CuS [C2/c] by PBEsol (remark: doubtful: the k-mesh, or the interpolation on it, may be too coarse) => mean Fermi velocity 5.713 10⁵ m/s
body-centered cubic aluminium by LAK (remark: doubtful) => mean Fermi velocity 16.47 10⁵ m/s
TiCoCuAg [P4mm] by PBE (remark: doubtful) => mean Fermi velocity 2.302 10⁵ m/s
B2 IrAl [Pm-3m] by PBE => mean Fermi velocity 3.812 10⁵ m/s, shear modulus (Hill average) 90.55 GPa, Young's modulus (Hill average) 240.1 GPa, elastic constant C11 303.3 GPa, elastic constant C12 193.2 GPa, elastic constant C44 126.4 GPa
platinum ditelluride [P-3m1] by LDA (remark: doubtful) => mean Fermi velocity 5.565 10⁵ m/s
rocksalt niobium(III) nitride by PBE (remark: doubtful) => mean Fermi velocity 8.162 10⁵ m/s
Li2AgPd [Fm-3m] by RPBE (remark: doubtful) => mean Fermi velocity 8.711 10⁵ m/s
zirconium(III) nitride [P63/mmc], biaxial ε∥ = +3%, (0001) plane by revPBE (remark: doubtful) => mean Fermi velocity 4.489 10⁵ m/s
silver indium oxide [P4/mmm] by PBE+D3(BJ) => mean Fermi velocity 2.241 10⁵ m/s
Nb2RuPt [P4/mmm] by r2SCAN => mean Fermi velocity 4.547 10⁵ m/s
α′-Ag3In [Pm-3m] by rVV10 => mean Fermi velocity 11.69 10⁵ m/s
HgZn2Sn [F-43m] by PBEsol => mean Fermi velocity 11.37 10⁵ m/s